## AlN, carbon in an interstitial position (C_i), charge +1, spin 1/2, about Cs symmetry, nucleus: Al with 3 N at 1.85 to 1.86 Å and 1 C at 1.95 Å, 2.72 Å from the atom with the most spin, mean of 2 alike
PBEsol on HSE06 geometries results
e²qQ/h of ²⁷Al: 9.22 MHz
Voronoi spin population of the atom: 0.065 electrons

## alpha-Al2O3 (No. 167), iron in an interstitial position (Fe_i), charge +1, spin 3/2, about Ci symmetry, nucleus: Al with 6 O at 1.84 to 1.98 Å, 3.68 Å from the atom with the most spin, mean of 2 alike
PBEsol on HSE06 geometries results
e²qQ/h of ²⁷Al: -2.31 MHz
Voronoi spin population of the atom: 0.004 electrons